[r²SCAN] amorphous In-Ga-Zn oxide (In:Ga:Zn = 3:2:1), O atom (bonded to 2 In, 1 Ga and 1 Zn; 3.38 Å from the defect) at an O vacancy holding one H (charge +1; as H on metal; the missing O was bonded to 2 In, 1 Ga and 1 Zn; nearest metals Ga at 1.8 Å, Zn at 2.1 Å, In at 2.2 Å, In at 2.5 Å and In at 3.4 Å) (remark: not checked against measurements; a learned potential made the glass; without the cell's charged background, about 0.2 eV higher per unit of positive charge; with the core hole its sign may differ): initial-state contribution to the O 1s binding energy shift from the average over O atoms in the defect-free film = -0.13 eV, ΔE_B(O 1s, initial state) with respect to the same site in the defect-free cell = 0.11 eV
[r²SCAN] non-crystalline In-Ga oxide of metal composition In:Ga = 1:5, O atom (bonded to 3 Ga; 2.49 Å from the defect) at interstitial H (charge -1; as a hydroxyl; nearest metals Ga at 2.6 Å, Ga at 2.6 Å, Ga at 2.7 Å, Ga at 2.8 Å and Ga at 3.0 Å) (remark: not checked against measurements; a learned potential made the glass; metals trap two of the electrons, and in HSE06 such forms are almost never as stable as charge +1; includes a lasting rearrangement of the glass; without the cell's charged background, about 0.2 eV higher per unit of positive charge; with the core hole its sign may differ): initial-state contribution to the O 1s binding energy shift from the average over O atoms in the defect-free film = 0.10 eV, ΔE_B(O 1s, initial state) with respect to the same site in the defect-free cell = -0.03 eV
[r²SCAN] amorphous oxide with a metal composition of In:Ga:Zn = 2:3:1, O atom (bonded to 2 In and 1 Ga; 3.17 Å from the defect) at interstitial H (charge -1; as H on metal; nearest metals Ga at 1.9 Å, Ga at 2.0 Å, In at 2.0 Å, Zn at 2.6 Å and In at 3.3 Å) (remark: not checked against measurements; a learned potential made the glass; usually not the lowest form at this charge; without the cell's charged background, about 0.2 eV higher per unit of positive charge; with the core hole its sign may differ): initial-state contribution to the O 1s binding energy shift from the average over O atoms in the defect-free film = -0.38 eV, ΔE_B(O 1s, initial state) with respect to the same site in the defect-free cell = 0.02 eV
[r²SCAN] amorphous oxide with a metal composition of In:Ga:Zn = 2:1:3, O atom (bonded to 1 In and 3 Zn; to 4 Zn without the defect; 3.55 Å from the defect) at an O vacancy (charge +2; the missing O was bonded to 1 Ga and 2 Zn; nearest metals Zn at 2.0 Å, Ga at 2.4 Å, Zn at 2.7 Å, Zn at 2.8 Å and Ga at 3.3 Å) (remark: not checked against measurements; a learned potential made the glass; includes a lasting rearrangement of the glass; without the cell's charged background, about 0.2 eV higher per unit of positive charge; with the core hole its sign may differ): initial-state contribution to the O 1s binding energy shift from the average over O atoms in the defect-free film = 0.04 eV, ΔE_B(O 1s, initial state) with respect to the same site in the defect-free cell = 0.29 eV
[r²SCAN] non-crystalline In-Ga oxide of metal composition In:Ga = 1:2, O atom (bonded to 1 In and 2 Ga; to 2 In and 1 Ga without the defect; 3.91 Å from the defect) at interstitial H (charge -1; as a hydroxyl; nearest metals Ga at 2.3 Å, In at 2.5 Å, In at 2.5 Å, In at 2.8 Å and Ga at 3.1 Å) (remark: not checked against measurements; a learned potential made the glass; metals trap two of the electrons, and in HSE06 such forms are almost never as stable as charge +1; includes a lasting rearrangement of the glass; without the cell's charged background, about 0.2 eV higher per unit of positive charge; with the core hole its sign may differ): initial-state contribution to the O 1s binding energy shift from the average over O atoms in the defect-free film = -0.59 eV, ΔE_B(O 1s, initial state) with respect to the same site in the defect-free cell = -0.66 eV
[r²SCAN] non-crystalline Ga-Zn oxide of metal composition Ga:Zn = 1:5, O atom (bonded to 4 Zn; 3.78 Å from the defect) at interstitial H (charge +1; as a hydroxyl; nearest metals Zn at 2.3 Å, Zn at 2.4 Å, Zn at 2.4 Å, Ga at 2.6 Å and Zn at 3.1 Å) (remark: not checked against measurements; a learned potential made the glass; includes a lasting rearrangement of the glass; without the cell's charged background, about 0.2 eV higher per unit of positive charge; with the core hole its sign may differ): initial-state contribution to the O 1s binding energy shift from the average over O atoms in the defect-free film = -0.25 eV, ΔE_B(O 1s, initial state) with respect to the same site in the defect-free cell = 0.43 eV
[r²SCAN] non-crystalline In-Zn oxide of metal composition In:Zn = 5:1, O atom (bonded to 4 In and 1 Zn; 3.44 Å from the defect) at an O vacancy holding one H (charge +1; as H on metal; the missing O was bonded to 2 In and 1 Zn; nearest metals Zn at 1.9 Å, In at 2.2 Å, In at 2.5 Å, Zn at 3.2 Å and In at 3.2 Å) (remark: not checked against measurements; a learned potential made the glass; without the cell's charged background, about 0.2 eV higher per unit of positive charge; with the core hole its sign may differ): initial-state contribution to the O 1s binding energy shift from the average over O atoms in the defect-free film = 0.26 eV, ΔE_B(O 1s, initial state) with respect to the same site in the defect-free cell = 0.08 eV
[r²SCAN] non-crystalline Ga-Zn oxide of metal composition Ga:Zn = 5:1, O atom (bonded to 2 Ga and 1 Zn; 2.79 Å from the defect) at interstitial H (charge +1; as a hydroxyl; nearest metals Ga at 2.5 Å, Ga at 2.5 Å, Ga at 2.8 Å, Zn at 3.1 Å and Zn at 3.3 Å) (remark: not checked against measurements; a learned potential made the glass; without the cell's charged background, about 0.2 eV higher per unit of positive charge; with the core hole its sign may differ): initial-state contribution to the O 1s binding energy shift from the average over O atoms in the defect-free film = 0.25 eV, ΔE_B(O 1s, initial state) with respect to the same site in the defect-free cell = 0.24 eV
[r²SCAN] non-crystalline Ga-Zn oxide of metal composition Ga:Zn = 2:1, O atom (bonded to 2 Ga and 1 Zn; to 3 Ga without the defect; 1.75 Å from the defect) at an O vacancy (charge +2; the missing O was bonded to 2 Ga and 1 Zn; nearest metals Zn at 1.9 Å, Ga at 2.5 Å, Ga at 2.8 Å, Ga at 2.8 Å and Ga at 3.2 Å) (remark: not checked against measurements; a learned potential made the glass; without the cell's charged background, about 0.2 eV higher per unit of positive charge; with the core hole its sign may differ): initial-state contribution to the O 1s binding energy shift from the average over O atoms in the defect-free film = 0.76 eV, ΔE_B(O 1s, initial state) with respect to the same site in the defect-free cell = 0.34 eV
[r²SCAN] amorphous oxide with a metal composition of In:Ga:Zn = 3:1:1, O atom (bonded to 3 In and 1 Ga; 3.80 Å from the defect) at interstitial H (charge +1; as a hydroxyl; nearest metals In at 2.4 Å, Zn at 2.6 Å, In at 2.6 Å, In at 2.9 Å and Ga at 3.0 Å) (remark: not checked against measurements; a learned potential made the glass; without the cell's charged background, about 0.2 eV higher per unit of positive charge; with the core hole its sign may differ): initial-state contribution to the O 1s binding energy shift from the average over O atoms in the defect-free film = 0.64 eV, ΔE_B(O 1s, initial state) with respect to the same site in the defect-free cell = 0.01 eV
[r²SCAN] non-crystalline Ga-Zn oxide of metal composition Ga:Zn = 1:1, O atom (bonded to 2 Ga and 1 Zn; 3.11 Å from the defect) at an O vacancy holding one H (charge +1; as H on metal; the missing O was bonded to 1 Ga and 2 Zn; nearest metals Zn at 2.0 Å, Ga at 2.1 Å, Zn at 2.3 Å, Ga at 2.9 Å and Ga at 3.2 Å) (remark: not checked against measurements; a learned potential made the glass; without the cell's charged background, about 0.2 eV higher per unit of positive charge; with the core hole its sign may differ): initial-state contribution to the O 1s binding energy shift from the average over O atoms in the defect-free film = 0.15 eV, ΔE_B(O 1s, initial state) with respect to the same site in the defect-free cell = -0.04 eV
[r²SCAN] non-crystalline Ga-Zn oxide of metal composition Ga:Zn = 1:2, O atom (bonded to 1 Ga and 2 Zn; 2.82 Å from the defect) at an O vacancy (charge 0; the missing O was bonded to 1 Ga and 3 Zn; nearest metals Zn at 1.5 Å, Ga at 1.7 Å, Zn at 2.2 Å, Zn at 2.2 Å and Zn at 3.3 Å) (remark: not checked against measurements; a learned potential made the glass; with the core hole its sign may differ): initial-state contribution to the O 1s binding energy shift from the average over O atoms in the defect-free film = -0.41 eV, ΔE_B(O 1s, initial state) with respect to the same site in the defect-free cell = -0.10 eV
[r²SCAN] amorphous In2O3 (a-In2O3), O atom (neighbours In at 2.00 Å (which has 5 O), In at 2.07 Å (5 O), In at 2.12 Å (5 O)), no defects, quench #5 (remark: not checked against measurements; a learned potential made the glass): initial-state contribution to the O 1s binding energy shift from the average over O atoms in the defect-free film = -0.20 eV
[r²SCAN] non-crystalline In-Ga oxide of metal composition In:Ga = 3:1, O atom (bonded to 3 In and 1 Ga; to 4 In without the defect; 3.63 Å from the defect) at interstitial H (charge -1; as a hydroxyl; nearest metals Ga at 2.4 Å, In at 2.4 Å, In at 2.5 Å, In at 2.7 Å and In at 3.5 Å) (remark: not checked against measurements; a learned potential made the glass; metals trap two of the electrons, and in HSE06 such forms are almost never as stable as charge +1; includes a lasting rearrangement of the glass; without the cell's charged background, about 0.2 eV higher per unit of positive charge; with the core hole its sign may differ): initial-state contribution to the O 1s binding energy shift from the average over O atoms in the defect-free film = 0.19 eV, ΔE_B(O 1s, initial state) with respect to the same site in the defect-free cell = -0.27 eV
[r²SCAN] amorphous oxide with a metal composition of In:Ga:Zn = 5:1:6, O atom (bonded to 4 Zn; 2.83 Å from the defect) at interstitial H (charge -1; as a hydroxyl; nearest metals Zn at 2.3 Å, Zn at 2.4 Å, Zn at 2.5 Å, In at 2.5 Å and Zn at 2.8 Å) (remark: not checked against measurements; a learned potential made the glass; it may ionize in a larger cell; metals trap two of the electrons, and in HSE06 such forms are almost never as stable as charge +1; without the cell's charged background, about 0.2 eV higher per unit of positive charge; with the core hole its sign may differ): initial-state contribution to the O 1s binding energy shift from the average over O atoms in the defect-free film = 0.11 eV, ΔE_B(O 1s, initial state) with respect to the same site in the defect-free cell = -0.28 eV
[r²SCAN] non-crystalline In-Zn oxide of metal composition In:Zn = 1:5, O atom (bonded to 1 In and 3 Zn; 3.26 Å from the defect) at an O vacancy (charge 0; the missing O was bonded to 4 Zn; nearest metals Zn at 1.6 Å, Zn at 1.7 Å, Zn at 1.8 Å, Zn at 2.5 Å and In at 3.0 Å) (remark: not checked against measurements; a learned potential made the glass; it may ionize in a larger cell; with the core hole its sign may differ): initial-state contribution to the O 1s binding energy shift from the average over O atoms in the defect-free film = -0.15 eV, ΔE_B(O 1s, initial state) with respect to the same site in the defect-free cell = -0.12 eV